DFT results

compound & case & functional & remark & result \\
\hline
H-terminated 4H-SiC(0001) (one H per surface Si atom) & etch step (*C)3Si• + HF(g) → (*C)3SiF + H(g) (the dangling bond taking F from HF), 0.98 nm² cell & r²SCAN+rVV10 & on the hexagonally stacked one of this polytype's two terraces; charges from the smooth valence density & Bader charge of the reacting Si atom at the transition state 2.62 e; Bader charge of the reacting F atom at the transition state -0.67 e; Bader charge of the reacting H atom at the transition state 0.05 e \\
amorphous SiO2 with 1.4 free OH per nm² & ligand transfer O* + SOBr2 → O-SOBr* + Br*, which hands Br to a top Si atom (originally bonded to 4 O), 1.45 nm² cell & r²SCAN+rVV10 & one patch of a glass that a learned potential made; the site is in a strained three-membered ring; the surface is metastable, as it has a lower form & Bader charge of the reacting Si atom at the transition state 3.20 e; Bader charge of the reacting O atom at the transition state -1.47 e; Bader charge of the reacting S atom at the transition state 1.66 e; Bader charge of the reacting Br atom at the transition state -0.31 e \\